First-principles data

A Se dopant on a Te site (Se_Te) (5-fold site) in La4Te7 [Cmm2] (1 in 21) was studied in PBEsol, where its ΔE_sub equals -0.54 eV. Within r2SCAN, a neutral Ga vacancy (V_Ga) in In5Ga2Sn4 [C2/m] (33-atom cell) is found to have a near-Fermi-level density of states (DOS, window half-width ≈ 0.4 eV) of 0.450 states/eV per atom. Mn substituting for Pt (site 3 of 3) in Fe4Pt5Ni [P4/mmm] (10% Mn) was studied in PBEsol, where its near-Fermi-level density of states (DOS, window half-width ≈ 0.4 eV) equals 1.085 states/eV per atom, its spin polarisation of the electronic states near the Fermi level equals -21.20 %, its net μ_spin per cell equals 29.67 μB and its largest single-site spin moment (m_max) equals 3.276 μB. Within PBEsol, Cd3Hg2Se3S2 [Cm] is found to have a mixing energy relative to Cd3Hg2Se5 and Cd3Hg2S5 in the Imm2 structure of 6.471 meV per atom.